Calculated properties

Task: estimate the PBE0-D3(BJ)//ωB97X-D3(BJ) result for the product complex of the gas-phase ligand exchange PtF6 + Al(CH3)2Cl → PtClF5 + Al(CH3)2F (triplet) (remark: not checked against measurements; strong spin-orbit coupling is left out).
Answer: enthalpy relative to the separated reactants at 298 K -421.7 kJ mol⁻¹

Task: estimate the ωB97M-V//ωB97X-D3(BJ) result for the pre-reaction complex of the gas-phase insertion CoCl2 + SiF2 → Co(SiClF2)Cl (total spin 3/2) (remark: not checked against measurements).
Answer: enthalpy relative to the separated reactants at 298 K -57.5 kJ mol⁻¹

Q: What does ωB97M-V//ωB97X-D3(BJ) give for an intermediate of the gas-phase ligand exchange W(CH3)3F3 + Al(CH3)3 → W(CH3)4F2 + Al(CH3)2F (singlet, with both the old and the new bonds) (remark: not checked against measurements)?
A: The enthalpy relative to the separated reactants at 298 K is -86.6 kJ mol⁻¹.

Q: What does ωB97M-V//ωB97X-D3(BJ) give for the post-reactive complex in the gas-phase abstraction reaction of NbF5 with GeH3 to give NbF4 and GeH3F (doublet state) (remark: not checked against measurements)?
A: The enthalpy relative to the separated reactants at 298 K is -84.6 kJ mol⁻¹.